First-principles data

We ran r²SCAN on ThAl4 (space group Imma) and found that its ΔH_f is -0.31 eV per atom.